First-principles data

Calculations on CeNi2P2 (space group I4/mmm, No. 139) with PET-OMat-S (machine-learned potential) yield a heat of formation of -1.01 eV/atom.

With PET-OMat-S (machine-learned potential), we obtain for Zr4NiGaN2 (space group P-6m2, No. 187) a heat of formation of -1.08 eV/atom.

Calculations on ReNi4 (space group I4/m, No. 87) with hybrid DFT (HSE06) yield a heat of formation of 0.10 eV/atom.

With r2SCAN-L, we obtain for Li2CaPbCl6 (space group R3, No. 146) (remark: doubtful: it includes the strain energy of another functional's geometry) a heat of formation of -1.97 eV/atom.

Calculations on AgVO3 (space group R-3) with SCAN yield a heat of formation of -1.85 eV/atom.

With DFT (PBEsol), we obtain for Na2TlScCl6 (space group P4/mmm, No. 123) a heat of formation of -1.50 eV/atom.

With PET-OMAD-S (machine-learned potential), we obtain for Sb2AlP2As (space group I4/mmm, No. 139) a heat of formation of -0.01 eV/atom.

With DFT (r2SCAN), we obtain for HfInSn (space group Cmcm) a heat of formation of -0.23 eV/atom.

Calculations on MgCd2Hg2Se5 (space group C222_1, No. 20) with PET-MAD-S 1.6 (machine-learned potential) yield a heat of formation of -0.70 eV/atom.

With PET-MAD-S 1.6 (machine-learned potential), we obtain for Cs2AgAuSe2 (space group P-6m2, No. 187) a heat of formation of -0.80 eV/atom.

Calculations on CdHgZn2S4 (space group Aem2) with N12 yield a heat of formation of -0.53 eV/atom.

With DFT (r2SCAN), we obtain for TaPt2S4Te2 (space group C2/m, No. 12) a heat of formation of -0.43 eV/atom.

Calculations on HfTi3V8N4 (space group I4mm) with PET-OMat-S (machine-learned potential) yield a heat of formation of -0.89 eV/atom.

Calculations on Pd4Ag5 (space group C2/m, No. 12) with MS0 (remark: doubtful: it includes the strain energy of another functional's geometry) yield a heat of formation of -0.02 eV/atom.

With hybrid DFT (HSE06), we obtain for MgGeIn2O5 (space group P3m1, No. 156) (remark: doubtful: it includes the strain energy of another functional's geometry) a heat of formation of -1.48 eV/atom.

With rSCAN, we obtain for Rb2TiClBr5 (space group I4mm) (remark: doubtful: it includes the strain energy of another functional's geometry) a heat of formation of -1.86 eV/atom.

With r2SCAN+SOC, we obtain for Sc6CuTeSe (space group P-62m) a heat of formation of -0.76 eV/atom.

Calculations on UCo4B (space group P6/mmm, No. 191) with MACE-MPA-0 (machine-learned potential) yield a heat of formation of -0.26 eV/atom.

With SevenNet-l3i5 (machine-learned potential), we obtain for Mg4ZnSe5 (space group R-3m, No. 166) a heat of formation of -1.05 eV/atom.

Calculations on LaAg4Al3 (space group R-3m, No. 166) with vdW-DF-C09 (remark: doubtful: it includes the strain energy of another functional's geometry) yield a heat of formation of -0.20 eV/atom.

With DFT (PBEsol), we obtain for Ba2UAu2S5 (space group C2/m, No. 12) a heat of formation of -1.29 eV/atom.

Calculations on BaFeCoP2 (space group F222, No. 22) with DFT (PBEsol) yield a heat of formation of -0.95 eV/atom.

Calculations on Mn3ZnGe2 (space group P6/mmm) with DFT (r2SCAN) (remark: doubtful) yield a heat of formation of 0.00 eV/atom.

Calculations on Cr4GaTe4Se4 (space group F-43m, No. 216) with MS1 (remark: doubtful: the run may have ended in a false, metastable or unconverged electronic or spin state) yield a heat of formation of -0.23 eV/atom.

Calculations on CaZnV2O7 (space group C2) with DFT (r2SCAN) yield a heat of formation of -2.61 eV/atom.

With optB86b-vdW, we obtain for PuCo2 (space group Fd-3m, No. 227) (remark: doubtful: it includes the strain energy of another functional's geometry) a heat of formation of -0.02 eV/atom.

Calculations on Ca2C3 (space group Pnnm, No. 58) with hybrid DFT (HSE06) yield a heat of formation of -0.14 eV/atom.

Calculations on Os2B3 (space group P6_3/mmc, No. 194) with DFT (PBEsol) yield a heat of formation of -0.27 eV/atom.

Calculations on Ta4Nb5 (space group I4/mmm, No. 139) with DFT (PBEsol) yield a heat of formation of 0.00 eV/atom.

With WC, we obtain for Ti2PtAl3 (space group R-3m, No. 166) (remark: doubtful: it includes the strain energy of another functional's geometry) a heat of formation of -0.66 eV/atom.

With rev-vdW-DF2, we obtain for HfSnS3Se (space group Pm, No. 6) a heat of formation of -0.98 eV/atom.

With WC, we obtain for Fe3AlGe2 (space group P6/mmm, No. 191) (in the ferromagnetic phase) (remark: doubtful: it includes the strain energy of another functional's geometry) a heat of formation of -0.23 eV/atom.